DFT results

Calculations on Cr4Zn2CN (space group P-3m1, trigonal) with r²SCAN (remark: doubtful: the cells may be in different spin or electronic states, so their differences needn't come from the stated change) yield a shear modulus (Hill average) of 120.6 GPa, a Young's modulus (Hill average) of 298.7 GPa, an elastic constant C11 of 350.2 GPa, an elastic constant C12 of 68.34 GPa, an elastic constant C13 of 139.3 GPa and an elastic constant C33 of 324.3 GPa.

With PET-OMAD-S (machine-learned potential), we obtain for Mg3ZnPb2S4Se2 (space group P1, triclinic) a shear modulus (Hill average) of 10.14 GPa, a Young's modulus (Hill average) of 28.39 GPa, a Poisson's ratio (Hill average) of 0.400, a longitudinal speed of sound in a polycrystal of 3.688 km/s, a transverse speed of sound in a polycrystal of 1.506 km/s and an elastic Debye temperature of 171.4 K.

Calculations on ordered Cd0.6Zn0.4S (space group I-4m2, tetragonal) with PET-OMAD-S (machine-learned potential) yield a shear modulus (Hill average) of 22.69 GPa, a Young's modulus (Hill average) of 61.06 GPa, an elastic constant C11 of 102.3 GPa, an elastic constant C12 of 36.39 GPa, an elastic constant C13 of 57.28 GPa and an elastic constant C33 of 87.21 GPa.

Calculations on CuIrNiAl (space group Pmmm, orthorhombic) with GGA-PBEsol (remark: doubtful: differences from other cells or methods may come from unequal k-meshes, smearings or other settings) yield a shear modulus (Hill average) of 83.13 GPa and a Young's modulus (Hill average) of 221.4 GPa.

With PET-OMat-S (machine-learned potential), we obtain for Ta2MnAu9 (space group P4/mmm) a shear modulus (Hill average) of 14.98 GPa, a Young's modulus (Hill average) of 43.30 GPa, an elastic constant C11 of 142.0 GPa, an elastic constant C12 of 130.4 GPa, an elastic constant C13 of 120.2 GPa and an elastic constant C33 of 150.2 GPa.

With PET-OMAD-S (machine-learned potential), we obtain for Y2Zn2In (space group P4/mbm, tetragonal) a shear modulus (Hill average) of 35.91 GPa, a Young's modulus (Hill average) of 91.10 GPa, an elastic constant C11 of 110.4 GPa, an elastic constant C12 of 32.61 GPa, an elastic constant C13 of 53.83 GPa and an elastic constant C33 of 88.83 GPa.

With PET-OMAD-S (machine-learned potential), we obtain for Pb2ZnWO6 (space group Fm-3m) a shear modulus (Hill average) of 46.70 GPa, a Young's modulus (Hill average) of 126.8 GPa, an elastic constant C11 of 202.9 GPa, an elastic constant C12 of 120.9 GPa, an elastic constant C44 of 50.94 GPa and a Poisson's ratio (Hill average) of 0.357.

Calculations on MgSc2Rh (space group P4/mmm, tetragonal) with HSE yield a shear modulus (Hill average) of 33.24 GPa, a Young's modulus (Hill average) of 86.86 GPa, an elastic constant C11 of 127.5 GPa, an elastic constant C12 of 69.39 GPa, an elastic constant C13 of 62.05 GPa and an elastic constant C33 of 72.55 GPa.

With EAM (force field), we obtain for Pd5Cu (space group P4/mmm, tetragonal) a shear modulus (Hill average) of 48.36 GPa, a Young's modulus (Hill average) of 133.1 GPa, an elastic constant C11 of 260.7 GPa, an elastic constant C12 of 121.1 GPa, an elastic constant C13 of 162.4 GPa and an elastic constant C33 of 207.7 GPa.

With PET-MAD-S 1.6 (machine-learned potential), we obtain for PdGaCl6 (space group P-1, triclinic) a shear modulus (Hill average) of 23.15 GPa, a Young's modulus (Hill average) of 57.06 GPa, a Poisson's ratio (Hill average) of 0.232, a longitudinal speed of sound in a polycrystal of 4.192 km/s, a transverse speed of sound in a polycrystal of 2.475 km/s and an elastic Debye temperature of 294.2 K.

Calculations on MnFe2Pb3 (space group Cmmm) with PET-OMat-S (machine-learned potential) yield a shear modulus (Hill average) of 25.05 GPa, a Young's modulus (Hill average) of 64.07 GPa, a Poisson's ratio (Hill average) of 0.279, a longitudinal speed of sound in a polycrystal of 2.752 km/s, a transverse speed of sound in a polycrystal of 1.524 km/s and an elastic Debye temperature of 185.5 K.

With GFN1-xTB (tight binding), we obtain for Pd8Li (space group I4/mmm, tetragonal) a shear modulus (Hill average) of 25.44 GPa, a Young's modulus (Hill average) of 71.53 GPa, an elastic constant C11 of 166.9 GPa, an elastic constant C12 of 96.10 GPa, an elastic constant C13 of 116.6 GPa and an elastic constant C33 of 143.8 GPa.

Calculations on Hf2TiSi2 (space group C2/m, monoclinic) with PET-OMat-S (machine-learned potential) yield a shear modulus (Hill average) of 70.89 GPa, a Young's modulus (Hill average) of 182.2 GPa, a Poisson's ratio (Hill average) of 0.285, a longitudinal speed of sound in a polycrystal of 5.196 km/s, a transverse speed of sound in a polycrystal of 2.848 km/s and an elastic Debye temperature of 364.0 K.

Calculations on Nb2Pd4InGa (space group Pmmm, orthorhombic) with SevenNet-l3i5 (machine-learned potential) yield a shear modulus (Hill average) of 23.89 GPa, a Young's modulus (Hill average) of 68.21 GPa, a Poisson's ratio (Hill average) of 0.427, a longitudinal speed of sound in a polycrystal of 4.361 km/s, a transverse speed of sound in a polycrystal of 1.552 km/s and an elastic Debye temperature of 205.6 K.

Calculations on W2Cu5Pt7Pd2 (space group I-42m) with EAM (force field) yield a shear modulus (Hill average) of 53.70 GPa, a Young's modulus (Hill average) of 148.8 GPa, an elastic constant C11 of 308.4 GPa, an elastic constant C12 of 151.8 GPa, an elastic constant C13 of 203.0 GPa and an elastic constant C33 of 227.6 GPa.

With MACE-MPA-0 (machine-learned potential), we obtain for LiZn2AlO4 (space group I-42m, tetragonal) a shear modulus (Hill average) of 49.77 GPa, a Young's modulus (Hill average) of 130.4 GPa, an elastic constant C11 of 148.0 GPa, an elastic constant C12 of 89.90 GPa, an elastic constant C13 of 101.6 GPa and an elastic constant C33 of 147.1 GPa.

Calculations on MnPt5Zn4 (space group P4/mmm, tetragonal) with GGA-PBEsol yield a shear modulus (Hill average) of 73.77 GPa, a Young's modulus (Hill average) of 197.2 GPa, an elastic constant C11 of 326.4 GPa, an elastic constant C12 of 112.0 GPa, an elastic constant C13 of 173.9 GPa and an elastic constant C33 of 242.7 GPa.

With PET-OMAD-S (machine-learned potential), we obtain for Hf4SnC3 (space group P63/mmc, hexagonal) a shear modulus (Hill average) of 109.2 GPa, a Young's modulus (Hill average) of 268.7 GPa, an elastic constant C11 of 317.2 GPa, an elastic constant C12 of 93.99 GPa, an elastic constant C13 of 97.78 GPa and an elastic constant C33 of 286.1 GPa.

With PET-MAD-S 1.6 (machine-learned potential), we obtain for Mg2BeZn2Te5 (space group I-4m2, tetragonal) a shear modulus (Hill average) of 21.15 GPa, a Young's modulus (Hill average) of 54.52 GPa, an elastic constant C11 of 77.77 GPa, an elastic constant C12 of 16.86 GPa, an elastic constant C13 of 33.13 GPa and an elastic constant C33 of 65.32 GPa.

Calculations on C12H8N2Se4 (space group P-1, triclinic) with rVV10 yield a shear modulus (Hill average) of 8.62 GPa, a Young's modulus (Hill average) of 22.49 GPa, a Poisson's ratio (Hill average) of 0.304 and a hole mass (harmonic mean over directions) of 1.409 m_e.

With MACE-MPA-0 (machine-learned potential), we obtain for ThRhAs (space group F-43m, cubic) (cell parameters taken from ThRhSb) a shear modulus (Hill average) of 12.24 GPa, a Young's modulus (Hill average) of 34.09 GPa, an elastic constant C11 of 68.39 GPa, an elastic constant C12 of 45.35 GPa, an elastic constant C44 of 12.74 GPa and a Poisson's ratio (Hill average) of 0.393.

With PET-OMat-S (machine-learned potential), we obtain for NbCo2Al (space group P4/mmm, tetragonal) a shear modulus (Hill average) of 83.58 GPa, a Young's modulus (Hill average) of 218.0 GPa, an elastic constant C11 of 283.5 GPa, an elastic constant C12 of 130.0 GPa, an elastic constant C13 of 142.5 GPa and an elastic constant C33 of 271.0 GPa.

Calculations on Cu2GeS3 (space group Cm, monoclinic) (Cm site ordering) with PET-MAD-S 1.6 (machine-learned potential) yield a shear modulus (Hill average) of 24.77 GPa, a Young's modulus (Hill average) of 66.74 GPa, a highest zone-centre vibration of the computed cell of 368.1 cm⁻¹, an energy relative to the Imm2 order of 90.43 meV/atom, a Poisson's ratio (Hill average) of 0.347 and a longitudinal speed of sound in a polycrystal of 4.891 km/s. In experiments on Cu2GeS3 (high-temperature cubic, F-43m), the longitudinal speed of sound is 5.66 km/s (polycrystal, ultrasonic).

Calculations on Ta4Pt5 (space group I4/mmm, tetragonal) with PET-OMat-S (machine-learned potential) yield a shear modulus (Hill average) of 74.59 GPa, a Young's modulus (Hill average) of 201.9 GPa, an elastic constant C11 of 301.6 GPa, an elastic constant C12 of 200.2 GPa, an elastic constant C13 of 193.8 GPa and an elastic constant C33 of 288.0 GPa.

Calculations on Sr3Zn2Sn2 (space group Immm, orthorhombic) with SevenNet-0 (machine-learned potential) yield a shear modulus (Hill average) of 11.34 GPa, a Young's modulus (Hill average) of 30.51 GPa, a Poisson's ratio (Hill average) of 0.345, a longitudinal speed of sound in a polycrystal of 3.177 km/s, a transverse speed of sound in a polycrystal of 1.545 km/s and an elastic Debye temperature of 163.6 K.

Calculations on Sn2PbCdS4 (space group Cmmm) with PET-OMat-S (machine-learned potential) yield a shear modulus (Hill average) of 24.14 GPa, a Young's modulus (Hill average) of 63.43 GPa, a Poisson's ratio (Hill average) of 0.314, a longitudinal speed of sound in a polycrystal of 3.908 km/s, a transverse speed of sound in a polycrystal of 2.037 km/s and an elastic Debye temperature of 233.8 K.

Calculations on GeHfO3 (space group R3m) with MACE-MPA-0 (machine-learned potential) yield a shear modulus (Hill average) of 49.37 GPa, a Young's modulus (Hill average) of 129.9 GPa, an elastic constant C11 of 234.4 GPa, an elastic constant C12 of 116.0 GPa, an elastic constant C13 of 70.70 GPa and an elastic constant C33 of 135.3 GPa.

Calculations on TiNb2Ru4Al (space group R-3m) with PET-OMat-S (machine-learned potential) yield a shear modulus (Hill average) of 90.80 GPa, a Young's modulus (Hill average) of 238.5 GPa, an elastic constant C11 of 334.6 GPa, an elastic constant C12 of 151.5 GPa, an elastic constant C13 of 152.0 GPa and an elastic constant C33 of 335.6 GPa.

With SevenNet-0+D3(BJ) (machine-learned potential), we obtain for NaZnCoH6 (space group P312, trigonal) a shear modulus (Hill average) of 15.48 GPa, a Young's modulus (Hill average) of 41.43 GPa, an elastic constant C11 of 78.11 GPa, an elastic constant C12 of 52.05 GPa, an elastic constant C13 of 17.18 GPa and an elastic constant C33 of 66.17 GPa.

With MACE-MPA-0+D3(BJ) (machine-learned potential), we obtain for LaAuSe2 (space group Pc, monoclinic) a shear modulus (Hill average) of 7.78 GPa, a Young's modulus (Hill average) of 21.60 GPa, a Poisson's ratio (Hill average) of 0.388, a longitudinal speed of sound in a polycrystal of 2.503 km/s, a transverse speed of sound in a polycrystal of 1.071 km/s and an elastic Debye temperature of 115.7 K.

With PET-OMat-S (machine-learned potential), we obtain for Ta2Nb2Ni5 (space group Immm, orthorhombic) (cell parameters taken from Ta2Nb2Ir5) a shear modulus (Hill average) of 18.27 GPa, a Young's modulus (Hill average) of 49.92 GPa, a Poisson's ratio (Hill average) of 0.366, a longitudinal speed of sound in a polycrystal of 2.997 km/s, a transverse speed of sound in a polycrystal of 1.377 km/s and an elastic Debye temperature of 182.9 K.

Calculations on LaScO (space group P4/nmm, tetragonal) (cell parameters taken from LaAlO) with MACE-MPA-0 (machine-learned potential) yield a shear modulus (Hill average) of 14.66 GPa, a Young's modulus (Hill average) of 39.47 GPa, an elastic constant C11 of 63.78 GPa, an elastic constant C12 of 47.51 GPa, an elastic constant C13 of 24.86 GPa and an elastic constant C33 of 66.74 GPa.